{"formula": "simple cubic Bi", "sg": "Pm-3m", "xc": "r²SCAN+rVV10", "D_calc [g/cm^3]": 10.27, "formation energy with respect to competing phases [meV/atom]": 53, "cohesive energy (E_coh) [eV per atom]": 2.49, "total DOS at the Fermi energy [per eV per atom]": 0.53, "experimental value": "Bi (R-3m): density 9.808 g/cm³ (298 K), cohesive energy 50 kcal/mol (298 K)"}
{"formula": "MnCr3S5Br", "sg": "Cm", "xc": "DFT (r2SCAN)", "D_calc [g/cm^3]": 3.97, "formation energy with respect to competing phases [meV/atom]": 70, "cohesive energy (E_coh) [eV per atom]": 4.01}
{"formula": "Ac3ZrAs5", "sg": "P6_3/m", "xc": "DFT (r2SCAN)", "formation enthalpy [eV per atom]": -1.47}
{"formula": "Li2Fe2(PO4)(P2O7)", "sg": "P1", "xc": "r²SCAN+U", "maximum magnetic moment on an individual atom [Bohr magnetons]": 4.01, "saturation magnetic polarisation J_s [T]": 0.00, "energy of the lowest non-ferromagnetic order relative to the ferromagnetic state [meV per magnetic atom]": -6}
{"formula": "Bi2ONF", "sg": "Pnma", "xc": "r²SCAN+D4", "D_calc [g/cm^3]": 9.05, "formation energy with respect to competing phases [meV/atom]": 231}
{"formula": "RaAg2SnTe4", "sg": "Ama2", "xc": "r²SCAN+rVV10", "magnetic moment per atom [μB/atom]": 0.00}
{"formula": "SrOsO2N", "sg": "Ima2", "xc": "DFT (r2SCAN)", "volume [Å³ per atom]": 12.2}
{"formula": "Ca2TaN3", "sg": "Cmc2_1", "xc": "DFT (PBE)", "D_calc [g/cm^3]": 5.08, "cohesive energy (E_coh) [eV per atom]": 5.89}
{"formula": "CsGeF3", "sg": "R3m", "xc": "DFT (r2SCAN)", "volume [Å³ per atom]": 21.3}
{"formula": "Zn3BeSe4", "sg": "P-43m", "xc": "hybrid DFT (HSE06)", "computed bandgap energy [eV]": 2.93}
{"formula": "ScSn2NbO6", "sg": "Imm2", "xc": "DFT (PBEsol)", "D_calc [g/cm^3]": 5.68}
{"formula": "Rb4VP2H2", "sg": "I4/mmm", "xc": "DFT (r2SCAN)", "remark": "the magnetic order is undecided", "magnetic moment per atom [μB/atom]": 0.11}